Simulation summary

Fe2Co5Ir [I4/mmm]; DFT (r2SCAN); permittivity at 633 nm (ε1) -3.9; permittivity at 633 nm (ε2) 21